Computed values

compound, system, functional, remark, result
a free-standing (001) film of 6 cation layers cut from polar orthorhombic (Pca21) HfO2, "polar axis c, at -3% biaxial strain, with 1 × (OH⁻ added on the positive face and H⁺ added on the negative face) per 25 Å² cell", HSE06 on r2SCAN+rVV10 geometries, not checked against measurements; sensitive to the arrangement of H; the k-mesh can miss a band edge, IP of the P+ surface 6.92 eV; ionization energy of the negative polar surface 7.45 eV; E_vac − E_CBM at the positive polar face 2.34 eV; E_vac − E_CBM at the negative polar face 2.87 eV; theoretical VBM–CBM gap (counting any surface states) 4.59 eV
"substrate-free ZrO2 film 6 cation layers thick, cut parallel to the (001) plane of the tetragonal P42/nmc crystal", "atomic oxygen chemisorbed as peroxide, 1 per side in each 26 Å² surface cell, axes of the 3.6 × 3.6 × 5.2 Å cell", one-shot HSE06 on r2SCAN+rVV10 orbitals and geometries, this method missed its lab check; the k-mesh can miss a band edge, bulk-referenced ionization potential (average of the two surfaces) 8.92 eV